Simulation summary

MACE-MPA-0 (machine-learned potential) run on SrCaAuAl (010) surface in Amm2, orthorhombic, 6.5 Å thick finished: E_surf = 0.57 J m⁻²
r2SCAN+SOC run on Ti3NbGe5Si3 in P2, monoclinic finished: near-Fermi-level density of states (DOS, window half-width ≈ 0.4 eV) = 0.294 states/eV per atom
PET-OMat-S (machine-learned potential) run on Mn2B in I4/mcm, Fe substituting for Mn, 1 in 16 finished: substitutional energy = 0.28 eV
vdW-DF3-opt2 run on La2ScGe2 in P4/mbm, tetragonal, neutral La interstitial, cell size N_atoms = 30 finished: near-Fermi-level density of states (DOS, window half-width ≈ 0.4 eV) = 0.913 states/eV per atom
r2SCAN+rVV10 run on Na2TcI6 in R-3, rhombohedral, Se dopant on an I site, 1 in every 24 substituted finished: near-Fermi-level density of states (DOS, window half-width ≈ 0.4 eV) = 0.727 states/eV per atom
HSE06 hybrid DFT run on CsTiSeS2 in P-1 finished: computed lowest direct band-gap energy E_dir = 1.826 eV, harmonic mean of the directional hole effective masses = 1.262 mₑ
r2SCAN meta-GGA run on Li2EuGeS4 in I-42m, tetragonal, Pb dopant on a Li site, 1 in every 8 substituted finished: total magnetic moment per cell = 29 Bohr magnetons, largest on-site spin moment = 6.931 Bohr magnetons
DFT (PBEsol) run on MgSc2MnO6 (11-20) surface in R-3, rhombohedral, 10.5 Å thick finished: net spin moment = 0.30 μ_B/atom
HSE06 hybrid DFT run on ScTiIr in P-62m, (10-10) surface, 15.0 Å film finished: near-Fermi-level density of states (DOS, window half-width ≈ 0.2 eV) = 0.662 states/eV per atom
r2SCAN+SOC run on ordered YIr2Ge0.5Si1.5 in P-4m2, tetragonal, neutral Si interstitial, 30-atom cell, chemical potentials of the pure elements finished: energy of formation = 2.30 eV
DFT (PBEsol) run on La2Pt4AlSi3 in C222, orthorhombic, neutral Si interstitial, cell size N_atoms = 30 finished: near-Fermi-level density of states (DOS, window half-width ≈ 0.4 eV) = 0.444 states/eV per atom
optPBE-vdW run on YScTe3 (010) surface in P21/m, monoclinic, 6.3 Å thick finished: ionization potential (IP) = 5.27 eV